First-principles data

trigonal HfCrAs2 in P-3m1, substitutional Ta on the Hf site, on 1 of 8 sublattice sites by DFT (PBEsol) -> N(E) within ~0.4 eV of EF 0.478 states/eV per atom, net spin magnetisation per cell 0.001 Bohr magnetons, highest spin moment of any atom 2.557 Bohr magnetons
HfNbAu in P4/nmm, Zr substituting for Hf, 1 in 8 by DFT (r2SCAN) -> N(E) within ~0.4 eV of EF 0.742 states/eV per atom
tetragonal Mg3Ge2 in P43212, substitutional Si on the Ge site, on 1 of 16 sublattice sites by DFT (r2SCAN) -> N(E) within ~0.4 eV of EF 0.263 states/eV per atom
cubic CuBaSi in P213, neutral Cu-on-Si antisite defect, 24 atoms/cell by rev-vdW-DF2 -> N(E) within ~0.4 eV of EF 0.472 states/eV per atom